compound & space group & system & functional & remark & isotropic hyperfine coupling constant a$_{iso}$ of ⁴³Ca [MHz] & anisotropic ⁴³Ca hyperfine constant b (A∥ = a + 2b) [MHz] \\
\hline
rutile SnO$_2$ & - & Ca-on-Sn substitution (Ca$_{\mathrm{Sn}}$), charge 0, spin 1, about C2v symmetry, nucleus: Ca with 6 O at 2.17 to 2.38 Å, part of the defect, 2.38 Å from the atom with the most spin & PBEsol on HSE06 geometries & the isotropic part lacks core polarization & 1.68 & 0.05 \\
beta-Ga$_2$O$_3$ & - & Si–Ca defect pair (Si$_{\mathrm{Ga}}$–Ca$_{\mathrm{Ga}}$), charge +1, spin 1/2, on the Ga site with 4 O at a mean 1.84 Å and the Ga site with 6 O at a mean 2.00 Å, about C1 symmetry, nucleus: Ca with 6 O at 2.18 to 2.32 Å, part of the defect, 2.32 Å from the atom with the most spin & r2SCAN on HSE06 geometries & the isotropic part lacks core polarization & 2.61 & -0.18 \\
alpha-GaN & - & Ca–Ca defect pair (Ca$_{\mathrm{Ga}}$–Ca$_{\mathrm{Ga}}$), charge -1, spin 1/2, about Cs symmetry, nucleus: Ca with 4 N at 2.20 to 2.24 Å, part of the defect, 2.24 Å from the atom with the most spin & PBEsol on HSE06 geometries & the isotropic part lacks core polarization & 2.71 & -5.43 \\
wurtzite AlN & P63mc & Ca on Al's site next to Si on Al's site, charge +1, spin 1/2, about C1 symmetry, nucleus: Ca with 5 N at 2.17 to 2.88 Å, part of the defect, 2.22 Å from the atom with the most spin & HSE06 hybrid DFT & the isotropic part lacks core polarization & -17.6 & -8.14 \\